{"compound": "a-InGaZnO (In:Ga:Zn = 1:4:1)", "system": "Ga atom (bonded to 5 O; 2.87 Å from the defect) at interstitial H (charge -1; as H on metal; nearest metals Zn at 1.8 Å, In at 1.9 Å, Ga at 2.9 Å, Zn at 2.9 Å and In at 3.1 Å)", "method": "r2SCAN", "remark": "not checked against measurements; a learned potential made the glass; usually not the lowest form at this charge; without the cell's charged background, about 0.2 eV higher per unit of positive charge; with the core hole its sign may differ", "initial-state Ga 1s binding-energy shift (relative to its element's mean in the defect-free film) [eV]": -0.01, "initial-state Ga 1s binding-energy shift (relative to the same atom without the defect) [eV]": 0.07}
{"compound": "amorphous In-Ga oxide (In:Ga = 1:5)", "system": "Ga atom (neighbours O at 1.82, 1.83, 1.83 and 1.84 Å; nearest metal Ga at 2.83 Å; 2.02 Å from the defect) at an O vacancy (charge +2; the missing O was bonded to 3 Ga; nearest metals Ga at 2.0 Å, Ga at 2.0 Å, Ga at 2.3 Å, Ga at 2.8 Å and Ga at 3.0 Å)", "method": "r2SCAN", "remark": "not checked against measurements; a learned potential made the glass; without the cell's charged background, about 0.2 eV higher per unit of positive charge; with the core hole its sign may differ", "initial-state Ga 1s binding-energy shift (relative to its element's mean in the defect-free film) [eV]": 0.34, "initial-state Ga 1s binding-energy shift (relative to the same atom without the defect) [eV]": 1.01}
{"compound": "a-InGaZnO4 obtained at a quenching rate of 3 K ps⁻¹", "system": "Ga atom (bonded to 4 O; 3.28 Å from the defect) at an O vacancy holding one H (charge -1; as H on metal; the missing O was bonded to 2 In and 1 Zn; nearest metals In at 1.8 Å, In at 1.9 Å, Zn at 2.2 Å, Ga at 3.3 Å and Zn at 3.5 Å)", "method": "r2SCAN", "remark": "not checked against measurements; a learned potential made the glass; it may ionize in a larger cell; metals trap two of the electrons, and in HSE06 such forms are almost never as stable as charge +1; without the cell's charged background, about 0.2 eV higher per unit of positive charge; with the core hole its sign may differ", "initial-state Ga 1s binding-energy shift (relative to its element's mean in the defect-free film) [eV]": -0.02, "initial-state Ga 1s binding-energy shift (relative to the same atom without the defect) [eV]": -0.02}
{"compound": "amorphous In-Ga-Zn oxide (In:Ga:Zn = 1:3:2)", "system": "Ga atom (bonded to 4 O; 3.42 Å from the defect) at interstitial H (charge -1; as a hydroxyl; nearest metals Ga at 2.4 Å, Ga at 2.7 Å, Ga at 2.7 Å, Zn at 2.7 Å and Zn at 2.7 Å)", "method": "r2SCAN", "remark": "not checked against measurements; a learned potential made the glass; metals trap two of the electrons, and in HSE06 such forms are almost never as stable as charge +1; includes a lasting rearrangement of the glass; without the cell's charged background, about 0.2 eV higher per unit of positive charge; with the core hole its sign may differ", "initial-state Ga 1s binding-energy shift (relative to its element's mean in the defect-free film) [eV]": 0.25, "initial-state Ga 1s binding-energy shift (relative to the same atom without the defect) [eV]": -0.30}
{"compound": "amorphous Ga-Zn oxide (Ga:Zn = 5:1)", "system": "Ga atom (with a share of the trapped electrons; neighbours O at 1.90, 1.93 and 1.94 Å; nearest metal Ga at 2.63 Å; 1.68 Å from the defect) at an O vacancy (charge 0; the missing O was bonded to 3 Ga; nearest metals Ga at 1.6 Å, Ga at 1.7 Å, Ga at 2.3 Å, Ga at 3.2 Å and Ga at 3.3 Å)", "method": "r2SCAN", "remark": "not checked against measurements; a learned potential made the glass; includes a lasting rearrangement of the glass; with the core hole its sign may differ", "initial-state Ga 1s binding-energy shift (relative to its element's mean in the defect-free film) [eV]": 0.18, "initial-state Ga 1s binding-energy shift (relative to the same atom without the defect) [eV]": -0.03}
{"compound": "non-crystalline Ga2O3", "system": "Ga atom (bonded to 5 O; 3.99 Å from the defect) at an O vacancy (charge 0; the missing O was bonded to 3 Ga; nearest metals Ga at 1.6 Å, Ga at 1.8 Å, Ga at 2.1 Å, Ga at 3.1 Å and Ga at 3.3 Å)", "method": "r2SCAN", "remark": "not checked against measurements; a learned potential made the glass; with the core hole its sign may differ", "initial-state Ga 1s binding-energy shift (relative to its element's mean in the defect-free film) [eV]": 0.23, "initial-state Ga 1s binding-energy shift (relative to the same atom without the defect) [eV]": -0.14}
{"compound": "amorphous In-Ga-O with In:Ga = 1:2", "system": "Ga atom (bonded to 4 O; 3.18 Å from the defect) at an O vacancy (charge 0; the missing O was bonded to 1 In and 2 Ga; nearest metals In at 1.6 Å, Ga at 1.7 Å, Ga at 2.4 Å, Ga at 3.2 Å and Ga at 3.7 Å)", "method": "r2SCAN", "remark": "not checked against measurements; a learned potential made the glass; with the core hole its sign may differ", "initial-state Ga 1s binding-energy shift (relative to its element's mean in the defect-free film) [eV]": -0.03, "initial-state Ga 1s binding-energy shift (relative to the same atom without the defect) [eV]": -0.23}
{"compound": "amorphous Ga-Zn-O with Ga:Zn = 2:1", "system": "Ga atom (bonded to 4 O and 1 H; to 5 O without the defect; 1.95 Å from the defect) at an O vacancy holding one H (charge +1; as H on metal; the missing O was bonded to 3 Ga; nearest metals Ga at 1.7 Å, Ga at 2.1 Å, Ga at 3.0 Å, Ga at 3.0 Å and Zn at 3.1 Å)", "method": "r2SCAN", "remark": "not checked against measurements; a learned potential made the glass; without the cell's charged background, about 0.2 eV higher per unit of positive charge; with the core hole its sign may differ", "initial-state Ga 1s binding-energy shift (relative to its element's mean in the defect-free film) [eV]": 0.49, "initial-state Ga 1s binding-energy shift (relative to the same atom without the defect) [eV]": 0.33}
{"compound": "amorphous In-Ga oxide (In:Ga = 1:1)", "system": "Ga atom (neighbours O at 1.86, 1.94, 1.94, 1.97 and 1.99 Å; nearest metal Ga at 2.97 Å), defect-free, quenched sample 6", "method": "r2SCAN", "remark": "not checked against measurements; a learned potential made the glass", "initial-state Ga 1s binding-energy shift (relative to its element's mean in the defect-free film) [eV]": 0.14}